Computed values

Within r²SCAN, CsCr<sub>3</sub>OS<sub>4</sub> (C2/m) is found to have a calculated energy band gap of 0.79 eV. AgBiTe<sub>2</sub> (Fd-3m) was studied in HSE, where its calculated energy band gap equals 0.42 eV. Experimentally, AgBiTe2 (rocksalt (B1), Fm-3m) has a band gap of 0.3 eV. CuScSe<sub>2</sub> (P3m1) was studied in HSE, where its calculated energy band gap equals 1.53 eV. Ba<sub>2</sub>Au<sub>2</sub>O<sub>5</sub> (P4<sub>2</sub>/m) was studied in GGA-PBE, where its calculated energy band gap equals 0.19 eV. KHCO<sub>3</sub> (P-1) (start: r²SCAN) was studied in GW (G₀W₀@r²SCAN), where its calculated energy band gap equals 9.00 eV. CaCdHf<sub>2</sub>O<sub>6</sub> (Pmn2<sub>1</sub>) was studied in HSE, where its calculated energy band gap equals 4.91 eV. Within HSE, Rb2Tl8S5 (C2/m) is found to have a calculated energy band gap of 0.95 eV. rhombohedral BaBiO<sub>3</sub> was studied in r²SCAN+rVV10, where its calculated energy band gap equals 0.35 eV.